Simulation summary

## Tm4NiTl (space group F-43m)
r²SCAN results
formation enthalpy: -0.4 eV per atom

## Er7IrI12 (space group R-3)
r²SCAN results
r2SCAN Boltzmann-transport lattice thermal conductivity κ_l along the best-conducting direction at 300 K: 0.65 W/m-K

## GeSb3S6 (space group R3)
r²SCAN+rVV10 results
D_calc: 3.89 g/cm3
energy relative to competing phases: 122 meV per atom
cohesive energy E_c: 3.30 eV per atom
electronic density of states at the Fermi level N(E_F): 0.27 per eV per atom

## BaMo2O4(AsO4)2 (space group P21/c)
r²SCAN results
formation enthalpy: -2.0 eV per atom

## Y3Ru2Hg (space group P-3m1)
r²SCAN+rVV10 results
magnetic moment per atom: 0.0 μB per atom

## ScSi (space group Pnma), (210)-oriented surface
r²SCAN results
work function Φ: 4.1 eV

## ordered Mg0.5Hg0.5Se (space group Pmn21)
r²SCAN results
λ (r2SCAN, 0.1 holes/atom): 0.35
Allen–Dynes log-average phonon frequency (0.1 holes/atom, r2SCAN): 5.7 meV
r2SCAN superconducting transition temperature from anisotropic theory with 0.1 holes per atom: 0.0 K
r2SCAN T_c for p-type doping of 0.1 holes per atom: 0.0 K

## CuAl2-type FeGe2, (112)-oriented surface
r²SCAN results
surface energy per unit area: 1.2 J m-2